Task: estimate the DFT-LDA result for NiPt2Ti [No. 119].
Answer: V/N 13.5 Å³ per atom

Task: estimate the r2SCAN meta-GGA result for SrCuPtGe2 [I-4m2].
Answer: V/N 19.3 Å³ per atom

Task: estimate the r2SCAN meta-GGA result for FeTa5 [No. 123].
Answer: V/N 16.9 Å³ per atom

Task: estimate the GGA-PBEsol result for AgCu2AsO4 [Pmn21].
Answer: V/N 12.3 Å³ per atom

Task: estimate the HSE06 hybrid DFT result for GaNaAs [No. 12].
Answer: V/N 23.4 Å³ per atom

Q: What does GGA-PBEsol give for Y3GeS2 [P-3m1]?
A: The V/N is 21.8 Å³ per atom.

Q: What does BEEF-vdW give for TiGe [No. 63]?
A: The V/N is 16.3 Å³ per atom.

Task: estimate the GGA-PBEsol result for Au2CdSiS3Te [Cm].
Answer: V/N 22.8 Å³ per atom

Q: What does PET-OMAD-S (machine-learned potential) give for In2CdSiO6 [No. 146] (+2.25% equibiaxial strain in (0001))?
A: The V/N is 11.8 Å³ per atom.

Task: estimate the PET-OMAD-S (machine-learned potential) result for InScN2 [No. 166] (-0.75% equibiaxial strain in (0001)).
Answer: V/N 11.7 Å³ per atom

Task: estimate the GGA-PBEsol result for Ga3RuMg2 [No. 166] (-2% equibiaxial strain in (0001)).
Answer: V/N 15.8 Å³ per atom

Q: What does mBEEF give for WTiGe [No. 129]?
A: The V/N is 15.0 Å³ per atom.

Task: estimate the r2SCAN meta-GGA result for IrLiRb2F6 [No. 225].
Answer: V/N 14.0 Å³ per atom

Q: What does HISS+SOC give for AgAuZr2 [No. 47] (remark: doubtful: it relaxed to a cell whose proportions differ from the given one's by over 8%)?
A: The V/N is 19.6 Å³ per atom.

Q: What does GGA-PBEsol give for OsAu5 [Cmmm]?
A: The V/N is 16.5 Å³ per atom.

Q: What does r2SCAN meta-GGA give for SnAg4Sb [No. 123]?
A: The V/N is 20.4 Å³ per atom.

Task: estimate the vdW-DF-cx result for In2Zn2NiPdNb2 [No. 115].
Answer: V/N 16.2 Å³ per atom

Task: estimate the BLYP result for Ba2TiSnO6 [Fm-3m] (at 6 GPa).
Answer: V/N 13.9 Å³ per atom

Q: What does SevenNet-l3i5 (machine-learned potential) give for PdPtFe2 [No. 123] (+0.8% equibiaxial strain in (001))?
A: The V/N is 14.1 Å³ per atom.

Task: estimate the GGA-PBEsol result for Al3ZnY2 [No. 156].
Answer: V/N 20.3 Å³ per atom

Task: estimate the GGA-PBEsol result for Ru4GeSi3 [No. 146] (under 8 GPa pressure).
Answer: V/N 12.8 Å³ per atom

Task: estimate the r2SCAN meta-GGA result for Al2BeTe3Se [No. 1] (under uniaxial strain of +1.5% in the [100] direction).
Answer: V/N 27.7 Å³ per atom

Task: estimate the rVV10 result for ZnPb2O2Br2 [No. 12].
Answer: V/N 22.2 Å³ per atom

Task: estimate the GGA-PBEsol result for Zn2Cu2La [No. 139].
Answer: V/N 17.6 Å³ per atom

Task: estimate the HSE06 hybrid DFT result for Pb3HgSnS5 [R3m].
Answer: V/N 24.9 Å³ per atom

Q: What does r2SCAN meta-GGA give for Cu2GeS4 [I-42m]?
A: The V/N is 19.4 Å³ per atom.

Task: estimate the MS-PBEl result for HgP2 [No. 33].
Answer: V/N 23.2 Å³ per atom

Task: estimate the PET-OMat-S (machine-learned potential) result for Ru4La2Si3GeN2 [No. 38].
Answer: V/N 16.6 Å³ per atom

Q: What does PET-OMat-S (machine-learned potential) give for InAlN2 [No. 31]?
A: The V/N is 13.1 Å³ per atom.

Q: What does GGA-PBEsol give for GaInPAs [No. 25] (under uniaxial strain of -3.6% in the [001] direction)?
A: The V/N is 23.7 Å³ per atom.

Q: What does WC give for Ga2PdPtTi2 [No. 187] (under 12 GPa pressure)?
A: The V/N is 14.1 Å³ per atom.

Task: estimate the DFT-LDA result for Cu2ZnSnS2Se2 [Fmm2].
Answer: V/N 20.5 Å³ per atom